Calculated properties

r2SCAN+U shifted to the HSE06 gap predicts that monoclinic Na3Mn2PuO6 (space group C2/m) has a refractive index at long wavelengths of 2.02, an electronic permittivity of 4.08, a refractive index at 589 nm of 1.80, a birefringence at long wavelengths of 0.249, a birefringence at 589 nm of 0.444 and an onset of direct absorption at 1 per μm of 1.95 eV.
r2SCAN shifted to the HSE06 gap predicts that Sr2ScNpO6 (space group P21/c) has a refractive index at long wavelengths of 1.98, an electronic permittivity of 3.91, a refractive index at 589 nm of 2.02, a birefringence at long wavelengths of 0.023, a birefringence at 589 nm of 0.028 and a Abbe number of 34.
r2SCAN shifted to the HSE06 gap predicts that tetragonal Li2RaSiS4 (space group I-42m) has a refractive index at long wavelengths of 2.07, an electronic permittivity of 4.30, a refractive index at 589 nm of 2.14, a birefringence at long wavelengths of 0.000, a birefringence at 589 nm of 0.001 and a Abbe number of 25.
r2SCAN+rVV10 shifted to the HSE06 gap gives monoclinic Ca2(O2)Cl2 (space group C2/m) a refractive index at long wavelengths of 1.69, an electronic permittivity of 2.84, a refractive index at 589 nm of 1.70, a birefringence at long wavelengths of 0.110, a birefringence at 589 nm of 0.114 and a Abbe number of 56.
r2SCAN+U+rVV10 shifted to the HSE06 gap gives LiMnIn2Br5 (space group Cmc21) a refractive index at long wavelengths of 2.19, an electronic permittivity of 4.79, a refractive index at 589 nm of 2.34, a birefringence at long wavelengths of 0.051, a birefringence at 589 nm of 0.103 and an onset of direct absorption at 1 per μm of 2.69 eV.
r2SCAN shifted to the HSE06 gap predicts that tetragonal ZnBeGe2N4 (space group I-4) has a refractive index at long wavelengths of 2.21, an electronic permittivity of 4.89, a refractive index at 589 nm of 2.27, a birefringence at long wavelengths of 0.011, a birefringence at 589 nm of 0.012 and a Abbe number of 31.
r2SCAN+U shifted to the HSE06 gap gives AcMoO4 (space group I41/a) a refractive index at long wavelengths of 2.11, an electronic permittivity of 4.47, a refractive index at 589 nm of 2.19, a birefringence at long wavelengths of 0.058, a birefringence at 589 nm of 0.187 and an onset of direct absorption at 1 per μm of 1.99 eV.
r2SCAN+rVV10 shifted to the HSE06 gap predicts that triclinic C24H20BrNO3 (space group P1) has a refractive index at long wavelengths of 1.74, an electronic permittivity of 3.04, a refractive index at 589 nm of 1.78, a birefringence at long wavelengths of 0.130, a birefringence at 589 nm of 0.147 and a Abbe number of 27.
r2SCAN shifted to the HSE06 gap + spin-orbit coupling predicts that LiI (space group P63mc) has a refractive index at long wavelengths of 1.81, an electronic permittivity of 3.26, a refractive index at 589 nm of 1.85, a birefringence at long wavelengths of 0.006, a birefringence at 589 nm of 0.007 and a Abbe number of 28. As measured, LiI (NaCl type, Fm-3m) has a refractive index of 1.96 (single crystal, at 470 nm). As measured, LiI (phase not stated) has an electronic permittivity of 3.8 (square of refractive index).
r2SCAN shifted to the HSE06 gap predicts that tetragonal ZrO2 (space group P4/n) has a refractive index at long wavelengths of 2.19, an electronic permittivity of 4.81, a refractive index at 589 nm of 2.24, a birefringence at long wavelengths of 0.003, a birefringence at 589 nm of 0.004 and a Abbe number of 39. In experiments on ZrO2 (baddeleyite, P21/c), the size of the birefringence is 0.07 (greatest minus least index). In experiments on ZrO2 (phase not stated), the refractive index is 2.13 and the electronic permittivity is 4.8 (from refractive index squared).
r2SCAN+U shifted to the HSE06 gap gives Rb2Ni3PdF12 (space group R-3m) a refractive index at long wavelengths of 1.71, an electronic permittivity of 2.92, a refractive index at 589 nm of 1.87, a birefringence at long wavelengths of 0.090, a birefringence at 589 nm of 0.085 and an onset of direct absorption at 1 per μm of 1.93 eV.
r2SCAN shifted to the HSE06 gap + spin-orbit coupling gives monoclinic MgTeCl6 (space group C2/m) a refractive index at long wavelengths of 2.14, an electronic permittivity of 4.60, a refractive index at 589 nm of 2.28, a birefringence at long wavelengths of 0.096, a birefringence at 589 nm of 0.105 and a Abbe number of 10.